DFT results

DFT-LDA gives the (001) Ba₅Bi₂O₂ surface (#12) (15.5 Å slab) an E_vac − E_CBM of 1.04 eV.

GGA-PBEsol predicts that the (100) surface of AgF2 (I4/mcm) (8.3 Å film) has a surface formation energy of 0.17 J m⁻².